Computed values

[DFT-r2SCAN] the hcp Ru(0001) / 7 atomic planes of N-terminated rock-salt TaN(111) / hcp Ru(0001) junction, listed from the bottom up, matched at 4:3:4 surface cells, strained by up to 0.3%, each crystal's close-packed rows turned from the last one's by 30° then 30° (remark: an idealized interface): Q_Bader/A of the lower Ru = 2.9 e/nm², net Bader charge per unit area of the TaN = -5.9 e/nm², areal Bader charge density of the top Ru = 2.9 e/nm²